Simulation summary

compound  symmetry  functional  result
tetragonal Sr$_{2}$MnO$_{4}$  I4/mmm, No. 139  WC  net magnetic moment μ 0.00 Bohr magnetons per atom
orthorhombic BaI2  Pnma  PBE0@PBE  computed E$_{g}$^dir 4.937 eV